First-principles data

1. Cu4Si3Sr2Zn in C222, substitutional Ga impurity at the Si site (4-fold site), site fraction 1/9: OFR2 (remark: doubtful: it includes the strain energy of another functional's geometry) substitution energy E_sub -0.01 eV
2. Hf5MoN6(10-10) in P-62m, 13.8 Å slab: PBEsol workfunction 3.94 eV
3. IrNi(001) in I41/amd, 9.3 Å slab: LDA DOS near EF (about ±0.2 eV) 1.601 states/eV per atom
4. Pb4Se2Sn3Te5 in Cm, neutral vacancy on the Sn sublattice (site 3 of 3), 42-atom host supercell, chemical potentials taken from the elemental phases: HSE06 (remark: doubtful: it includes the strain energy of another functional's geometry) E_f 0.70 eV
5. tetragonal CuO2Sr, substitutional Sc impurity at the Sr site, site fraction 1/8: PBEsol substitution energy E_sub -1.64 eV
6. AgAl7 in R-3m, neutral H interstitial, 32-atom cell, Ag-rich: PBEsol E_f 0.63 eV
7. Zr3MnAl3Si2 in P-62m, (10-10) surface, 11.4 Å film: r²SCAN+rVV10 surface energy 1.88 J/m²
8. AlInNSb in P3m1: r2SCAN (remark: doubtful) average Fermi velocity 4.503 10⁵ m/s
9. Ga3Al5N4P4 in Pm, neutral P vacancy (site 1 of 4), 32-atom cell: HSE06 (remark: doubtful: a hybrid seldom loses a moment, so this one has probably kept a false state from its start) computed width of the largest electronic gap close to EF 0.405 eV, computed energy gap between occupied and unoccupied states 0.000 eV, net μ_spin per cell 0.000 μ_B, highest spin magnetic moment among all atomic sites 0.000 μ_B
10. CuS2Y in P212121, substitutional N impurity at the S site (site 1 of 2), site fraction 1/16: HSE06 (remark: doubtful: it includes the strain energy of another functional's geometry) substitution energy E_sub 3.20 eV
11. BaLaSi2Zn2 in P-3m1, substitutional Mg impurity at the Zn site, site fraction 1/8: r2SCAN cell length a 4.308 Å, lattice parameter c 9.349 Å, mean dopant-site bond length (CN = 3) 2.570 Å, relative variation of the volume per atom 1.719 %
12. Nb2PtRh5 in P4/mmm, far pair: rev-vdW-DF2 (remark: doubtful: the average over energy may be far from the value at the Fermi level itself, and can even change the other way) DOS near EF (about ±0.4 eV) 0.602 states/eV per atom
13. GaLi2Rh in F-43m: LAK (remark: doubtful) n at 193 nm 1.306
14. rocksalt CaO, substitutional Ge impurity at the O site, 3.7% Ge substitution: r2SCAN cell length a 4.850 Å, mean dopant-site bond length (CN = 6) 2.653 Å, relative variation of the volume per atom 3.515 %
15. FePd8(100) in I4/mmm, 8.2 Å slab: r²SCAN+rVV10 DOS near EF (about ±0.2 eV) 0.903 states/eV per atom, near-EF spin polarization -50.72 %, highest spin magnetic moment among all atomic sites 3.634 μ_B
16. Mg2Pt5Sb in Pbam, neutral Mg-on-Sb antisite, periodic cell with 32 atoms: MS-B86bl DOS near EF (about ±0.4 eV) 0.273 states/eV per atom
17. IrPtNi2Al4 in Cm: r²SCAN+rVV10 DOS near EF (about ±0.4 eV) 0.414 states/eV per atom
18. CaNi3Si2 in P6/mmm, Ge substituting for Si, 1 in 12: HSE06 DOS near EF (about ±0.4 eV) 0.419 states/eV per atom
19. CoIr2Zn, thin (110)-oriented layer, ca. 8 Å thick, outermost cobalt exchanged for nickel: HSE06 computed band-gap energy 0.00 eV
20. Ti2Ni2Zn3 in R-3m, (0001) surface, 12.4 Å film: r²SCAN+rVV10 workfunction 4.45 eV
21. Hf2Zn(100) in I4/mmm, 9.6 Å slab: HSE06 computed band-gap energy 0.00 eV
22. RhSn2 in I4/mcm, substitutional Ga impurity at the Sn site, site fraction 1/16: PBEsol substitution energy E_sub 0.11 eV
23. monoclinic NiCo2Se4 in C2/m, (001) surface, 10.5 Å film: TM DOS near EF (about ±0.2 eV) 0.938 states/eV per atom
24. Ge4MoNb(110) in C2/m, 9.3 Å slab: HSE03 computed band-gap energy 0.00 eV